DFT results

At the DFT-PBEsol level, Zn and Si co-doped wurtzite GaN (12.5% and 12.5% of cation sites, respectively) (stress-free, one Ga36Zn6Si6N48 SQS, homogeneous ferroelectric reversal along the path through the layered-hexagonal nonpolar reference) (remark: not checked against measurements) shows a switching barrier of 433.0 meV per formula unit, an energy of the reversed state relative to the start, with the dopants left in place of 1.0 meV per formula unit and a spontaneous polarization (half the charge switched along c) of 136.1 μC/cm². According to DFT-r2SCAN, an O atom (bonded to 1 In, 1 Ga and 1 Zn; 3.57 Å from the defect) at interstitial H (charge -1; as a hydroxyl; nearest metals Ga at 2.3 Å, Ga at 2.5 Å, Zn at 2.8 Å, In at 2.9 Å and In at 3.0 Å) in non-crystalline InGaZnO4 (remark: such values missed their lab check; a learned potential made the glass; it may ionize in a larger cell; metals trap two of the electrons, and in HSE06 such forms are almost never as stable as charge +1; includes a lasting rearrangement of the glass) has a quadrupole coupling C_Q of ¹⁷O of 4.37 MHz and a field-gradient asymmetry η of 0.62. At the DFT-r2SCAN level, W (Im-3m) shows a lattice constant a of 3.173 Å. As measured, W (Im-3m) has a = 3.165 Å (cubic, 293 K, asymmetric X-ray film method). At the r²SCAN+rVV10 level, a surface Mo atom (bonded to H and 10 Mo, and to Si of the adsorbate; level with the adsorbate-free surface's top heavy atom; one of 3 alike) beside the adsorbed product of the step SiH4 → SiH3* + H* on pristine Mo(110) (θ = 0.89 nm⁻²) (remark: the product may have lower forms) shows a bond length Mo-H of 1.85 Å, a shortest bond length Mo-Mo of 2.71 Å, a longest bond length Mo-Mo of 3.16 Å and a bond length Mo-Si (to the adsorbate) of 2.52 Å. At the HSE06 ΔSCF level, a Si atom (bonded to 3 O at 1.61 to 1.67 Å and 1 Si at 2.31 Å; 1.3 Å from the defect's centre; 1.4 Å into the amorphous SiO2 from the SiO2/HfO2 interface nearest the channel's upper face) at an O vacancy (charge 0; 2.5 Å into the amorphous SiO2 from the Si/SiO2 interface at the channel's upper face) in a stack of HfO2/SiO2 gate stack on Si(110) (remark: atoms' shifts narrowly missed their lab check; one small model of the interface; the frozen core made Si's shifts 12% too large in test molecules; includes this model's interface dipole) shows a core-level Si 2p binding-energy shift (relative to the mean line inside the Si without the defect) of 2.85 eV. According to RPBE, P substituting for Si at the coincidence interface of tetragonal WSi2(110) with Ti-terminated TiN(111) (one solute atom per 0.71 nm², matched at 4:9 surface cells, rotated by 0.2°, TiN strained by 1.2% and 0.4%) (remark: not checked against measurements; an idealized interface, with no sites tried inside the TiN) has a segregation energy from a substitutional site in bulk WSi2 (negative if bound) (most stable site) of -0.76 eV. At the rev-vdW-DF2 level, an ordered monolayer of the thiol C18H38S (R-SH → RS* + H*, R = octadecyl, H* on a surface anion) on bare rutile SnO2(110) (3.11 molecules/nm², 2 per cell) (remark: not checked against measurements; sensitive to the slab's thickness) shows a reaction energy per molecule (from the uncoated surface and the gas, negative if favourable) of -3.25 eV and a reaction energy per area (from the uncoated surface and the gas, negative if favourable) of -10.1 eV/nm². At the r²SCAN ΔSCF on r²SCAN+rVV10 geometries level, an O atom (bonded to C and Hf, and to Al of the surface; O-C 1.42 Å, O-Hf 2.33 Å, O-surface Al 1.85 Å) of intact adsorbed Hf(OMe)4 on amorphous Al2O3 with 7.2 OH per nm² (coverage 0.90 per nm²) (remark: its lab check passed, but had no case like this; one small patch, and a learned potential made the glass; the surface is metastable, as it has a lower form; partly dissociated, with a bond stretched by over 18%; a bond of the surface opens) shows a core-level O 1s binding energy (from the vacuum level of the adsorbate-free surface, calibrated to one measured line) of 536.57 eV, a core-level O 1s binding-energy shift (relative to the substrate's own line) of 0.54 eV, an initial-state part of the O 1s shift (relative to the substrate's own line) of 0.28 eV and a final-state (screening) part of the O 1s shift (relative to the substrate's own line) of 0.26 eV. According to r²SCAN with a full core hole, an O atom (neighbours Ga at 1.81 Å (which has 4 O), Zn at 1.90 Å (5 O), In at 2.23 Å (6 O); 3.4 Å from the defect) at an O vacancy (charge 0; the missing O was bonded to 2 In and 1 Ga; nearest metals In at 1.7 Å, In at 2.3 Å, Ga at 2.4 Å, Ga at 3.1 Å and Zn at 3.5 Å) in amorphous In-Ga-Zn oxide (In:Ga:Zn = 3:1:2) (1 eV broadening, energy scale calibrated to ZnO's measured peak) (remark: not checked against measurements; a learned potential made the glass; it may ionize in a larger cell) has a peak cross-section of the O K-edge absorption (1st of 3 peaks) of 0.86 Mb, a peak cross-section of the O K-edge absorption (2nd of 3 peaks) of 0.86 Mb and a peak cross-section of the O K-edge absorption (3rd of 3 peaks) of 0.46 Mb. According to HSE06 on r²SCAN geometries, interstitially incorporated Cu in amorphous CaMgSi2O6 (net charge +2, Fermi energy at midgap, cell average over ground-state sites) (remark: not checked against measurements; a learned potential made the glass) has a solution energy (against a free Cu atom) of -1.50 eV. According to ωB97M-V without VV10//ωB97X-D3(BJ), gaseous SiCl(OH)3 (name: chlorotrihydroxysilane) has a dipole moment of 0.65 D. At the PBEsol on r²SCAN+rVV10 geometries level, a free-standing (100) film of 2 cation layers cut from α-PbO2-type (Pbcn) TiO2 (indexed on a 4.5 × 5.5 × 4.9 Å cell, bare) (remark: not checked against measurements; the film left that phase as it relaxed, and what it became depends on the search; these methods wrongly put other TiO2 phases below rutile) shows an energy relative to the bulk rutile (P42/mnm) phase of 981.3 meV per cation. According to r²SCAN+rVV10, a free-standing (110) film of 16 cation layers cut from monoclinic (P21/c) Hf0.5Zr0.5O2 (Hf and Zr in alternate planes, bare) (remark: not checked against measurements) has an effective coordination number in cation layer 13 (counted from the face with the higher vacuum level) of 6.7, an effective coordination number in cation layer 14 (counted from the face with the higher vacuum level) of 6.7, an effective coordination number in cation layer 15 (counted from the face with the higher vacuum level) of 6.5 and an effective coordination number in cation layer 16 (counted from the face with the higher vacuum level) of 5.3. At the r²SCAN ΔSCF on r²SCAN+rVV10 geometries level, a surface Ru atom (bonded to H and 9 Ru; level with the adsorbate-free surface's top heavy atom; one of 4 alike) beside reacted SiH3Cl (split into ClSi (on Ru) and 3 × H (on Ru)) on bare Ru(0001) (coverage 0.99 per nm²) (remark: its lab check passed, but had no case like this; other products may be lower) shows a core-level Ru 3d5/2 binding energy (from the Fermi level, calibrated to one measured line) of 279.69 eV, a core-level Ru 3d5/2 binding-energy shift (relative to the substrate's own line) of -0.30 eV, an initial-state part of the Ru 3d5/2 shift (relative to the substrate's own line) of -0.24 eV and a final-state (screening) part of the Ru 3d5/2 shift (relative to the substrate's own line) of -0.06 eV. According to harmonic transition-state theory on RPBE//rev-vdW-DF2, the reaction Cu(dmap)2* → Cu(CH3N(CH3)CH2C(CH3)O)(dmap)* + H* on Al-terminated θ-CuAl2(001) (dmap: 1-dimethylamino-2-propoxide) (remark: a bond is so stretched that an adsorbate may be little more than its pieces; the barrier may be too low, as DFT didn't follow the whole path) has a log10 of the backward rate constant in s⁻¹ (300 °C, per site at unit coverages) of 5.9. According to RPBE, interfacial Ta at coincident Mo(001)/TiN(001) (one impurity atom per 0.79 nm², near-coincidence match of 8:9 surface cells, in-plane rotation 45°, misfit accommodated by straining TiN -0.7% and -0.7%) (remark: the same calculation in r2SCAN missed its lab check; an idealized interface, with no sites tried inside the TiN) has a Rice-Wang change in the work of separation per solute atom (negative if embrittling) (solute on the Mo fracture surface) of 0.28 eV. According to DFT-r2SCAN, an O atom (bonded to 2 In, 1 Ga and 1 Zn; 2.99 Å from the defect) at an O vacancy holding one H (charge -1; as H on metal; the missing O was bonded to 2 In and 2 Zn; nearest metals Zn at 2.0 Å, In at 2.3 Å, In at 2.4 Å, Ga at 2.5 Å and Zn at 2.6 Å) in amorphous In-Ga-Zn oxide (In:Ga:Zn = 3:1:1) (remark: not checked against measurements; a learned potential made the glass; it may ionize in a larger cell; metals trap two of the electrons, and in HSE06 such forms are almost never as stable as charge +1; without the cell's charged background, about 0.2 eV higher per unit of positive charge; with the core hole its sign may differ) has an initial-state O 1s binding-energy shift (relative to its element's mean in the defect-free film) of 0.85 eV and an initial-state O 1s binding-energy shift (relative to the same atom without the defect) of 0.18 eV. At the HISS level, V_O with added F near the a-HfO2/a-InGa3Zn2O8 interface (a-InGa3Zn2O8 side of interface 2, d = 0.7 Å) (remark: one site in one model; a lower structure may be missing; not checked against measurements) shows a passivation reaction energy (negative if exothermic) exchanging atoms with F2 molecules (Fermi level at mid-gap of amorphous InGa3Zn2O8) of -3.05 eV and a passivation reaction energy (negative if exothermic) from HF, releasing 1/2 H2 (Fermi level at mid-gap of amorphous InGa3Zn2O8) of 0.00 eV. At the DFT-r2SCAN level, wurtzite AlN with 4.17% Si on the cation sublattice and 4.17% C on the anion sublattice (no applied stress, one SQS realization with cell contents Al46Si2C2N46, uniformly poled (one domain)) (remark: not checked against measurements) shows a piezoelectric constant e33 of 1.47 C/m², a piezoelectric constant e31 of -0.57 C/m², a piezoelectric constant e15 of -0.29 C/m² and a piezoelectric constant e31,f of a clamped film of -0.97 C/m². At the LAK on r²SCAN geometries level, a Zn atom (neighbours O at 1.93, 1.93 and 2.04 Å; nearest metal Zn at 2.95 Å; 1.99 Å from the defect) at an O vacancy (charge +1; the missing O was bonded to 2 In and 2 Zn; nearest metals In at 1.7 Å, Zn at 2.0 Å, Zn at 2.3 Å, Ga at 3.0 Å and In at 3.1 Å) in amorphous In-Ga-Zn oxide (In:Ga:Zn = 1:1:4) (remark: not checked against measurements; a learned potential made the glass; the isotropic part lacks core polarization; this form is never the stable one in HSE06) shows an isotropic ⁶⁷Zn hyperfine coupling of 56.4 MHz, a principal ⁶⁷Zn hyperfine value (smallest in size) of 49.4 MHz, a principal ⁶⁷Zn hyperfine value (middle in size) of 50.8 MHz and a principal ⁶⁷Zn hyperfine value (largest in size) of 69.1 MHz. At the HISS level, an O vacancy in amorphous In-Ga-Zn oxide (In:Ga:Zn = 2:1:2) (mean over sites) (remark: a learned potential made the glass; not checked against measurements) shows a lowest single-hop barrier (charge +2, the vacancy moves) of 0.64 eV. According to RPBE, pseudomorphic Au/TaC(100) with a clean substrate surface (remark: the same calculation in r2SCAN+rVV10 missed its lab check on wetting) has an energy per atom to add monolayer 1 from the unstrained bulk metal (negative if it wets) of 0.32 eV, an energy per atom to add monolayer 2 from the unstrained bulk metal of 0.00 eV, an energy per atom to add monolayer 3 from the unstrained bulk metal of -0.05 eV, a change in surface energy from the first monolayer, against the bulk metal of 0.52 J/m² and a binding energy per atom of the first monolayer against free atoms (positive if bound) of 2.13 eV. At the optB88-vdW//rev-vdW-DF2 level, Mo(HF)(NH)F* → Mo(NH)F* + HF* on the Mo/N-terminated β-Mo2N(001) surface (remark: this method puts whole depositions too far uphill) shows a reaction energy (each species adsorbed separately) of -0.06 eV. According to PBEsol on r²SCAN geometries, Al replacing Ir at the coherent twin interface with (111) twin plane in Ir (Fm-3m) (remark: not checked against measurements; the reference site may not be converged) has a segregation energy (on the site nearest the fault plane, negative if bound) of -0.135 eV and a segregation energy (on the lowest site near the fault, negative if bound) of -0.114 eV.